First-principles data

1. In3Al2N2As3 (R3m, rhombohedral): PBEsol min. optical phonon freq. at Γ (imag. as negative) 30.02 cm-1